DFT results

rhombohedral ZnGa2GeO6 (space group R3); r²SCAN; high-frequency dielectric constant ε∞ (r2SCAN): 4.10
beta-TaON (space group P2_1/c); r²SCAN; high-frequency dielectric constant ε∞ (r2SCAN): 7.90
tetragonal KNa2BN2 (space group I4/mmm); r²SCAN; high-frequency dielectric constant ε∞ (r2SCAN): 3.01
cubic CsInBr3 (space group Fm-3m); r²SCAN; high-frequency dielectric constant ε∞ (r2SCAN): 5.50
tetragonal Na2HgI4 (space group I-42m); r²SCAN; high-frequency dielectric constant ε∞ (r2SCAN): 3.57
hexagonal Cs3OI (space group P6_3/mmc); r²SCAN; high-frequency dielectric constant ε∞ (r2SCAN): 3.37
rhombohedral CaMgTe2 (space group R-3m); r²SCAN; high-frequency dielectric constant ε∞ (r2SCAN): 6.60
tetragonal Ac2Th2O6Te (space group I4/mmm); r²SCAN; high-frequency dielectric constant ε∞ (r2SCAN): 5.21
defect chalcopyrite HgGa2Te4; r²SCAN; high-frequency dielectric constant ε∞ (r2SCAN): 10.03
tetragonal Cs3NbF8 (space group I-42m); r²SCAN; high-frequency dielectric constant ε∞ (r2SCAN): 2.38
orthorhombic LiAlSe2 (space group Pna2_1); r²SCAN; high-frequency dielectric constant ε∞ (r2SCAN): 4.55
monoclinic Sb2OSeS (space group C2/m); r²SCAN; high-frequency dielectric constant ε∞ (r2SCAN): 9.08
monoclinic LiScP2O7 (space group P2_1); r²SCAN; high-frequency dielectric constant ε∞ (r2SCAN): 2.67
monoclinic CaCdSi2O6 (space group C2/c); r²SCAN; high-frequency dielectric constant ε∞ (r2SCAN): 3.04
monoclinic LiSbSi2O6 (space group C2/c); r²SCAN; high-frequency dielectric constant ε∞ (r2SCAN): 3.35
tetragonal MgIn2Te4 (space group I-4); r²SCAN; high-frequency dielectric constant ε∞ (r2SCAN): 7.54
rhombohedral BeTiO3 (space group R3c); r²SCAN; high-frequency dielectric constant ε∞ (r2SCAN): 5.51
rhombohedral Sr2AsCl (space group R-3m); r²SCAN; high-frequency dielectric constant ε∞ (r2SCAN): 5.02
rhombohedral PbZnF6 (space group R-3); r²SCAN; high-frequency dielectric constant ε∞ (r2SCAN): 2.69
Cs2CaGeCl6 (space group Fm-3m); r²SCAN; high-frequency dielectric constant ε∞ (r2SCAN): 3.19
trigonal BaSb2O6 (space group P-31m); r²SCAN; high-frequency dielectric constant ε∞ (r2SCAN): 3.24
monoclinic BaTa2V2O11 (space group Cm); r²SCAN; high-frequency dielectric constant ε∞ (r2SCAN): 4.09
orthorhombic Rb2(NO2)Br (space group Amm2); r²SCAN; high-frequency dielectric constant ε∞ (r2SCAN): 2.51
monoclinic Ag2IF·H2O (space group P2_1); r²SCAN; high-frequency dielectric constant ε∞ (r2SCAN): 4.56
Ba2SmTaO6 (space group C2/m); r²SCAN; high-frequency dielectric constant ε∞ (r2SCAN): 4.31
NH4Cl (space group P-43m); r²SCAN; high-frequency dielectric constant ε∞ (r2SCAN): 2.76; vs observed: NH4Cl (CsCl type, Pm-3m): electronic permittivity = 2.62
trigonal RbSrBiO3 (space group P-3); r²SCAN; high-frequency dielectric constant ε∞ (r2SCAN): 3.43
Sr3O(O2)2 (space group C2/m); r²SCAN; high-frequency dielectric constant ε∞ (r2SCAN): 3.26
tetragonal RaBaSn2O6 (space group P4/mmm); r²SCAN; high-frequency dielectric constant ε∞ (r2SCAN): 4.50
tetragonal GaAlCl4 (space group P4/n); r²SCAN; high-frequency dielectric constant ε∞ (r2SCAN): 3.04
triclinic Pb5Re2O12 (space group P-1); r²SCAN; high-frequency dielectric constant ε∞ (r2SCAN): 4.44
Tl8B2Se6BrCl (space group Cm); r²SCAN; high-frequency dielectric constant ε∞ (r2SCAN): 6.91